DFT results

rock salt calcium selenide, (001) facet, 5.9 Å thick; PBE+D3; ionization energy: 5.02 eV